First-principles data

- Y<sub>2</sub>Pt<sub>7</sub>Ga<sub>12</sub> (space group P-6): r2SCAN meta-GGA ΔH<sub>f</sub> -0.8 eV atom⁻¹
- ordered MnGe<sub>0.0625</sub>Si<sub>0.9375</sub>O<sub>3</sub> (space group P1): PBE0 density 3.81 g cm⁻³, energy relative to competing phases 6 meV atom⁻¹
- Cs<sub>2</sub>TeSe<sub>2</sub> (space group Cmc2<sub>1</sub>): r²SCAN+rVV10 cell volume per atom 38 Å³ per atom
- NbGaSi(1 5 1) surface (space group Cmcm): the study of adsorption in HSE06 (starting from r²SCAN's structures) energy of oxygen adsorption with the Heyd–Scuseria–Ernzerhof (HSE06) functional -0.811 eV